Simulation summary

| Crystal | Space group | Theory | Energy of formation [eV per atom] | measured |
|---|---|---|---|---|
| Mn₈Pt₇Si | #139 | r²SCAN | -0.7 | - |
| NbOsSb | #62 | r²SCAN | 0.1 | - |
| Ti2MoReRh2C3 | P63mc | r²SCAN | -0.5 | - |
| Cs₂PbSnBr₂Cl₄ | #11 | r2SCAN+rVV10 | -1.7 | - |
| Ba₂PdGe | #11 | r²SCAN | -0.7 | - |
| PbB₂O₄ | #56 | r²SCAN | -2.2 | PbB2O4 (phase not stated): formation enthalpy -1550 kJ/mol, or -2.295 eV/atom |
| SnB₂O₄ | #60 | HSE | -2.1 | - |
| Ba2SrBeO4 | P21/m | r2SCAN+rVV10 | -2.9 | - |
| ZnIn₂S₄ | #82 | r2SCAN+rVV10 | -0.8 | - |
| CaCu3Zn2V2O12 | Pn-3 | r²SCAN | -1.8 | - |
| Zr₂₅Te₄₈ | #162 | r²SCAN | -1.1 | - |
| Ti2VMo2Rh3C4 | P63/mmc | r²SCAN | -0.5 | - |
| ZrTiTc | P3m1 | GGA-PBEsol | -0.2 | - |
| BiThO | #129 | r2SCAN+rVV10 | -2.3 | - |
| Ca₂SnTe₃ | #164 | HSE06+D3 | -1.4 | - |
| InAlP₂ | #115 | r²SCAN | -0.5 | - |
| Li₃AgZn₂In₂Al₂S₁₀ | #1 | r2SCAN+rVV10 | -1.1 | - |
| Zr₃Te₇ | #59 | r2SCAN+rVV10 | -0.9 | - |
| CdPt2Ru3O12 | Cmmm | r²SCAN | -0.9 | - |
| Ti₃Mo₂Tc₂ | #166 | r²SCAN | -0.4 | - |
| BiHf16Ti5O44 | P1 | r²SCAN | -3.5 | - |
| Li₈Zr₄AsN₇ | #156 | r²SCAN | -1.2 | - |
| Lu₃TaO₇ | #2 | r²SCAN | -3.7 | - |
| Be₄Si₃BC₃N | #156 | r²SCAN | -0.4 | - |
| GeSi₈C₉ | #156 | r2SCAN+rVV10 | -0.2 | - |
| TaAlGe | #63 | GGA-PBEsol | -0.2 | - |
| Ni₅Pt₂Ge | #71 | r²SCAN | -0.2 | - |
| NiFe2(PO4)2 | P21/c | r2SCAN+U | -2.1 | - |
| Li₂Pb₃Cl₈ | #12 | HSEsol | -1.4 | - |
| NaYOs3Si3 | P4/nmm | r²SCAN | -0.6 | - |
| WMoSe₂S₂ | #187 | r2SCAN+rVV10 | -0.8 | - |
| RhBi | #63 | GGA-PBEsol | -0.1 | - |